Simulation summary

Calculations on the etch reaction ZrF4(s) + 3 CH3OH(g) → ZrF(OCH3)3(g) + 3 HF(g) of ZrF4 bulk (space group C2/c) with r²SCAN+rVV10 yield a ΔE_overall per atom removed of 3.95 eV.
With ωB97M-V//r²SCAN+rVV10, we obtain for the reaction Hf* + 4 F* + 4 HCOOH(g) → Hf vacancy + Hf(HCOO)4(g) + 4 HF(g) at a top Hf atom (originally bonded to 5 F and 1 O) on amorphous HfO2 (6.7 F nm⁻²) (lateral cell area of 1.19 nm²) (remark: r2SCAN+rVV10 missed its lab check on which materials etch; one patch of a glass that a learned potential made; the surface is metastable, as it has a lower form) a ΔE_overall per atom removed of 4.97 eV.
Calculations on the reaction Al* + 3 F* + 3 CH3OH(g) → Al vacancy + Al(OCH3)3(g) + 3 HF(g) at a top Al atom (originally bonded to 3 O and 3 F) on (0001) surface of fluorinated α-Al2O3, 15.3 F atoms/nm² (lateral cell area of 1.37 nm²) with r²SCAN+rVV10 (remark: this method missed its lab check on which materials etch) yield a ΔE_overall per atom removed of 6.41 eV.
Calculations on the reaction Hf* + 4 F* + 2 HBr(g) → Hf vacancy + HfF2Br2(g) + 2 HF(g) at a top Hf atom (originally bonded to already come out onto the surface, 6.3 Å from its site, and has 6 F) on F-terminated m-HfO2(-111) (18.3 F nm⁻²) (rebuilt surface structure, A_cell = 1.31 nm²) with HSE06-D3(BJ)//r²SCAN+rVV10 (remark: r2SCAN+rVV10 missed its lab check on which materials etch; the surface has many rebuilt forms, and lower ones may exist; the surface is metastable, as it has a lower form) yield a ΔE_overall per atom removed of 2.86 eV.
With ωB97M-V//r²SCAN+rVV10, we obtain for the reaction Ni* + 2 Cl* + dmpe(g) → Ni vacancy + NiCl2(dmpe)(g) (dmpe = 1,2-bis(dimethylphosphino)ethane) at a top Ni atom (originally bonded to 5 Cl) on NiCl2(10-14) (lateral cell area of 1.44 nm²) (remark: not checked against measurements; another spin state is close in energy) a ΔE_overall per atom removed of 0.98 eV.
Calculations on the etch reaction LiF(s) + Hacac(g) → Li(acac)(g) + HF(g) of LiF bulk (space group Fm-3m) with ωB97M-V//r²SCAN+rVV10 (remark: only r2SCAN+rVV10 has a lab check's verdict) yield a ΔE_overall per atom removed of 2.18 eV.
Calculations on the etch reaction Cu(s) + 2 Hhfac(g) → Cu(hfac)2(g) + H2(g) of Cu(s) (space group Fm-3m) with rev-vdW-DF2//r²SCAN+rVV10 (remark: only r2SCAN+rVV10 has a lab check's verdict) yield a ΔE_overall per atom removed of 1.05 eV.
With r²SCAN+rVV10, we obtain for the etch reaction AlF3(s) + 2 THF(g) → AlF3(THF)2(g) of bulk AlF3 (space group R-3c) a ΔE_overall per atom removed of 0.80 eV.
With RPBE//r²SCAN+rVV10, we obtain for the reaction Hf* + 4 F* + 2 SiCl4(g) → Hf vacancy + HfF2Cl2(g) + 2 SiFCl3(g) at a top Hf atom (originally bonded to 6 F) on amorphous HfF4 model (lateral cell area of 1.39 nm²) (remark: r2SCAN+rVV10 missed its lab check on which materials etch; one site of one small amorphous model) a ΔE_overall per atom removed of 0.22 eV.
Calculations on the etch reaction 1/2 Fe2O3(s) + 3 Hacac(g) → Fe(acac)3(g) + 1.5 H2O(g) of Fe2O3 bulk (space group R-3c) with r²SCAN+rVV10 (remark: another spin state is close in energy) yield a ΔE_overall per atom removed of 0.15 eV.
Calculations on the etch reaction ZnO(s) + 2 HCl(g) + CH3CN(g) → ZnCl2(CH3CN)(g) + H2O(g) of bulk ZnO (space group P63mc) with rev-vdW-DF2//r²SCAN+rVV10 (remark: only r2SCAN+rVV10 has a lab check's verdict) yield a ΔE_overall per atom removed of -0.66 eV.
With ωB97M-V//r²SCAN+rVV10, we obtain for the reaction In* + 3 F* + Hhfac(g) → In vacancy + InF2(hfac)(g) + HF(g) at a top In atom (originally bonded to 6 F) on InF3(01-12) (lateral cell area of 1.17 nm²) (remark: r2SCAN+rVV10 missed its lab check on which materials etch) a ΔE_overall per atom removed of 4.07 eV.
Calculations on the reaction Mg* + 2 F* + Hhfac(g) → Mg vacancy + MgF(hfac)(g) + HF(g) at a top Mg atom (originally bonded to 5 F) on MgF2(110) (lateral cell area of 1.58 nm²) with r²SCAN+rVV10 (remark: this method missed its lab check on which materials etch) yield a ΔE_overall per atom removed of 5.29 eV.
With ωB97M-V//r²SCAN+rVV10, we obtain for the reaction Zr* + 4 F* + 2 SiCl4(g) → Zr vacancy + ZrF2Cl2(g) + 2 SiFCl3(g) at a top Zr atom (originally bonded to 6 F) on amorphous ZrF4 (1.39 nm² cell) (remark: r2SCAN+rVV10 missed its lab check on which materials etch; one site of one small amorphous model) a ΔE_overall per atom removed of 2.37 eV.
With RPBE//r²SCAN+rVV10, we obtain for the reaction Ga* + 3 F* + HNMe2(g) → Ga vacancy + GaF2(NMe2)(g) + HF(g) at a top Ga atom (originally bonded to 3 F and 2 O) on fluorinated β-Ga2O3(010), with 11.6 F per nm² (1.37 nm² cell) (remark: r2SCAN+rVV10 missed its lab check on which materials etch; the surface is metastable, as it has a lower form) a ΔE_overall per atom removed of 2.53 eV.
With rev-vdW-DF2//r²SCAN+rVV10, we obtain for the reaction Ga* + 3 F* + 3 Al(CH3)3(g) → Ga(CH3)3(g) + 3 AlF(CH3)2(g) at the added Ga atom (originally bonded to 6 F) on GaF3(01-12) with a single extra GaF3 formula unit (lateral cell area of 2.01 nm²) (remark: r2SCAN+rVV10 missed its lab check on which materials etch) a ΔE_overall per atom removed of -1.31 eV.
With ωB97M-V//r²SCAN+rVV10, we obtain for the reaction Mg* + 2 Cl* + Hacac(g) → Mg vacancy + MgCl(acac)(g) + HCl(g) at a top Mg atom (originally bonded to 5 Cl) on MgCl2(10-14) (1.56 nm² cell) (remark: r2SCAN+rVV10 missed its lab check on which materials etch) a ΔE_overall per atom removed of 2.68 eV.
Calculations on the reaction Mo* + Hacac(g) → Mo(acac)(g) + 0.5 H2(g) at the added Mo atom (originally bonded to 4 Mo) on Mo(110) with a single adatom (lateral cell area of 1.75 nm²) with rev-vdW-DF2//r²SCAN+rVV10 (remark: not checked against measurements; another spin state is close in energy) yield a ΔE_overall per atom removed of 4.15 eV.
With rev-vdW-DF2//r²SCAN+rVV10, we obtain for the reaction Sc* + 3 F* + H(Me2amd)(g) → Sc vacancy + ScF2(Me2amd)(g) + HF(g) (Me2amd = N,N'-dimethylacetamidinate) at a top Sc atom (originally bonded to 5 F) on ScF3(100), fivefold site (lateral cell area of 1.62 nm²) (remark: r2SCAN+rVV10 missed its lab check on which materials etch; the vacancy's form may be peculiar to r2SCAN+rVV10) a ΔE_overall per atom removed of 4.98 eV.
Calculations on the etch reaction AgCl(s) + 2 PMe3(g) → AgCl(PMe3)2(g) of AgCl bulk (space group Fm-3m) with rev-vdW-DF2//r²SCAN+rVV10 (remark: only r2SCAN+rVV10 has a lab check's verdict) yield a ΔE_overall per atom removed of -0.48 eV.
Calculations on the etch reaction ZnF2(s) + CH4(g) → ZnF(CH3)(g) + HF(g) of ZnF2 bulk (space group P42/mnm) with ωB97M-V//r²SCAN+rVV10 (remark: only r2SCAN+rVV10 has a lab check's verdict) yield a ΔE_overall per atom removed of 3.31 eV.
Calculations on the reaction Ti* + 4 CH3OH(g) → Ti vacancy holding 4 H + Ti(OCH3)4(g) at a top Ti atom (originally bonded to 5 O) on bare anatase TiO2(101) surface (lateral cell area of 1.55 nm²) with rev-vdW-DF2//r²SCAN+rVV10 (remark: r2SCAN+rVV10 missed its lab check on which materials etch) yield a ΔE_overall per atom removed of -0.69 eV.